Calculated properties

The (011) surface of C13H10CdFNO5 in P-1 (ending in O over 2 H) was studied in r2SCAN+rVV10, where its E_surf equals 0.20 J/m2.
Within DFT-r2SCAN, the (010) facet of Ti3CO2 in Fddd (top layer Ti, then TiCO2) is found to have an E_surf of 1.48 J/m2.
Within DFT-HSE06, a Te-on-Zn antisite defect in Zn2TeSe in Cm (position 2a, x/a = 0.24, y/b = 0, z/c = 0.75) is found to have a (+2/+1) CTL above the VBM of 0.19 eV, a (+2/+1) CTL below the CBM of 1.91 eV, a (+1/0) CTL above the VBM of 0.67 eV, a (+1/0) CTL below the CBM of 1.43 eV, a (0/-1) CTL above the VBM of 1.60 eV and a (0/-1) CTL below the CBM of 0.51 eV.
Within DFT-r2SCAN, the (100) facet of PrV2Al20 in Fd-3m (top layer 2 Al, then PrAl4) is found to have an electron work function of 4.11 eV.